r²SCAN+rVV10 predicts that a neutral indium vacancy defect in ordered InAs0.75P0.25 (P-43m, no. 215) (In-rich) has a formation energy of the unrelaxed defect of 4.47 eV.
r²SCAN with HSE06 band edges predicts that a magnesium vacancy defect in ordered Mg0.75Hg0.25O (Cmmm, no. 65) (site 4f at 0.25 0.25 0.5, in equilibrium with the phases into which the crystal would decompose) (remark: further charges may be stable) has a defect formation energy at the valence band maximum (q = -1) of 1.73 eV and a defect formation energy at the valence band maximum (q = -2) of 2.39 eV.